LDA on r2SCAN+rVV10 geometries predicts that a free-standing (011) film of 8 cation layers cut from polar orthorhombic (Pca21) ZrO2 (polar axis c, with 2 × (F⁻ added on the positive face and O replaced by F on the negative face) per 38 Å² cell) (remark: not checked against measurements; includes the effect of the field from its faces' net charge; it may have no barrier to the lower form; only metastable) has an excess energy per surface area (mean of both faces, relative to the crystal and free HF and H2O at 0 K) of 0.659 J/m² and an energy relative to the bulk monoclinic (P21/c) phase and free HF and H2O at 0 K of 234.5 meV per cation.
LDA on r2SCAN+rVV10 geometries gives a free-standing (111) slab of polar orthorhombic (Pca21) HfO2 with 8 cation layers (polar axis along c, 4 O per surface replaced by 2 F each, per 45 Å² cell) (remark: not checked against measurements; includes the effect of the field from its faces' net charge) an excess energy per surface area (mean of both faces, relative to the crystal and free HF and H2O at 0 K) of -0.818 J/m², an energy relative to the bulk monoclinic (P21/c) phase and free HF and H2O at 0 K of -94.7 meV per cation and an energy change from the bare film (per O replaced by 2 F, taking up HF and giving off H2O, negative if favorable) of -1.825 eV.